First-principles data

Calculations on cubic AlCuPtTi in F-43m with SevenNet-0 (machine-learned potential) (remark: doubtful: it relaxed to a cell whose proportions differ from the given one's by over 8%) yield a bulk elastic modulus of 170 GPa.
Calculations on W5Rh in P4/mmm with HSEsol yield a bulk elastic modulus of 331 GPa.
Calculations on La3Ru2Sn3 in C2/m with r2SCAN yield a bulk elastic modulus of 69 GPa.
Calculations on orthorhombic B4N3P in Amm2 with PBEsol yield a bulk elastic modulus of 284 GPa.
Calculations on tetragonal Al3Co2Mn in I4/mmm with PET-OMat-S (machine-learned potential) yield a bulk elastic modulus of 161 GPa.
With HSE12s, we obtain for orthorhombic Ag2Ca3N2Rh2Sr in Fmmm a bulk elastic modulus of 75 GPa.
With LDA, we obtain for tetragonal IrSr2 in I4/mcm a bulk elastic modulus of 50 GPa.
With PBEsol, we obtain for tetragonal Al4As3GaN2 in I-4m2 a bulk elastic modulus of 101 GPa.
With PET-OMat-S (machine-learned potential), we obtain for LaSiBi2 in P4/mmm a bulk elastic modulus of 54 GPa.
Calculations on cubic perovskite BaMoO3 in Pm-3m with PBEsol yield a bulk elastic modulus of 195 GPa.
With PET-OMat-S (machine-learned potential), we obtain for tetragonal Hf5Pd3 in P4/mmm a bulk elastic modulus of 130 GPa.
With PBEsol, we obtain for tetragonal HgSSe4Zn4 in I-4m2 a bulk elastic modulus of 64 GPa.
With PBEsol, we obtain for orthorhombic FeGaMn in Pnma a bulk elastic modulus of 154 GPa.
Calculations on trigonal BaO8Se2Sr in P-3m1 with r2SCAN yield a bulk elastic modulus of 49 GPa.
Calculations on cubic Al2Ir in Fm-3m with r2SCAN yield a bulk elastic modulus of 153 GPa.
Calculations on orthorhombic Co2Ni4Pt in Imm2 with SevenNet-l3i5 (machine-learned potential) yield a bulk elastic modulus of 241 GPa.
With SevenNet-0 (machine-learned potential), we obtain for triclinic CaO5Pb2 in P-1 a bulk elastic modulus of 93 GPa.
With r2SCAN, we obtain for tetragonal In2Ta3Ti3 in I4mm a bulk elastic modulus of 136 GPa.
Calculations on Ti3Cu5 in P4/mmm with EAM (force field) (remark: doubtful: it relaxed to a cell whose proportions differ from the given one's by over 8%) yield a bulk elastic modulus of 113 GPa.
Calculations on LaHf5N4 in C2/m with PET-OMat-S (machine-learned potential) yield a bulk elastic modulus of 168 GPa.
With PET-OMat-S (machine-learned potential), we obtain for VHg5Ag2 in I4/mmm a bulk elastic modulus of 57 GPa.
With PET-OMat-S (machine-learned potential), we obtain for tetragonal PdSb3Ti2 in P-4m2 a bulk elastic modulus of 96 GPa.
With PBEsol, we obtain for Ba2SrInO in P4/mmm a bulk elastic modulus of 38 GPa.
Calculations on UPdCu4 in F-43m with r2SCAN yield a bulk elastic modulus of 164 GPa.